Crystal & Symmetry & System & Functional & Remark & Result \\
\hline
WMo3N2 & Imm2 & - & r2SCAN+rVV10 & - & mean atomic volume 12.1 Å^3/atom \\
monoclinic ordered Sn0.5Si0.5O2 & Pc & +2% (001) biaxial strain & r2SCAN & - & a 5.625 angstrom; b-axis lattice constant 8.173 angstrom; length of lattice vector c 4.222 angstrom; ρ_calc 3.607 g/cc; mean nearest-neighbor separation 1.735 angstrom; shortest center-to-vertex distance in the Sn coordination polyhedron 1.922 angstrom \\
rhombohedral AgSn & R-3m & at the lattice parameters of AgAl & r2SCAN & - & mean density of states in a window of roughly ±0.2 eV centred on E_F 0.284 states/eV per atom \\
WTiO4 & Pnc2 & - & r2SCAN & doubtful: it includes the strain energy of another functional's geometry & ΔE_f -2.58 eV atom⁻¹ \\
SnGe3Si2N8 & Imm2 & -1% biaxial strain in the (001) plane & PBEsol & - & CBM effective mass 0.32 m_e \\
rhombohedral InF3 & R-3c & - & optB88-vdW & - & CBM effective mass 0.51 m_e \\
SnS2 & - & sheet, +1% uniaxial strain along a shortest lattice vector & MACE-MPA-0 (machine-learned potential) & - & elastic strain energy 0.774 meV per atom; in-plane uniaxial stress (+ tensile, − compressive) 0.616 N/m \\
tetragonal ScInAl2N4 & P4/mmm & - & r2SCAN & doubtful & CBM effective mass 0.33 m_e \\